First-principles data

inverse perovskite Ba3PbO by r2SCAN+rVV10 → ρ 6.50 g/cc, E_hull (compound itself excluded from the hull) -67 meV atom⁻¹, atomisation energy per atom 4.17 eV atom⁻¹, DOS at the Fermi level 0.02 per eV per atom
Sc2SiSe [Cmcm] by r2SCAN → ρ 4.26 g/cc, E_hull (compound itself excluded from the hull) 4 meV atom⁻¹, atomisation energy per atom 5.18 eV atom⁻¹, DOS at the Fermi level 0.45 per eV per atom